Calculated properties

crystal	symmetry	theory	density of states within about 0.2 eV of the Fermi energy [states/eV per atom]
tetragonal YRu₂AsP	I4mm	r²SCAN	0.354